DFT results

PtCoSe4 in P2/m, two-dimensional structure, 1 layer by LDA → work function 5.69 eV
Zn2ZrSc in P4/mmm by PBEsol → elastic constant C13 86.89 GPa, elastic constant C33 124.0 GPa, elastic constant C44 75.24 GPa, Poisson's ratio (Hill average) 0.312, longitudinal speed of sound in a polycrystal 5.010 km/s, transverse speed of sound in a polycrystal 2.621 km/s
CsBeCl3 in C2/m, (110) surface, 7.0 Å film by HSE12 → calculated smallest direct gap 6.819 eV
KLiO in Cmce, (110) surface, 12.8 Å film by MACE-MPA-0+D3(BJ) (machine-learned potential) → surface energy 0.67 J/m2